Simulation summary

Mo3WO12 (Cm), +1.2% biaxial strain in the (001) plane; r²SCAN; strain energy Es: 1.577 meV/atom; mean in-plane stress σ∥ (positive = tensile): 1.335 GPa
LaNiO2 (P4/mmm); HSE06; atomic volume: 13.2 Å³ per atom
Mo3AlCN (P-3m1), on the lattice of Ti3AlCN; HSE06; density of states within about 0.4 eV of the Fermi energy: 0.612 states/eV per atom
LiBiOSe (#129), -2.25% biaxial strain in the (001) plane, other dimensions held; HSE06; calculated Eg (direct): 2.402 eV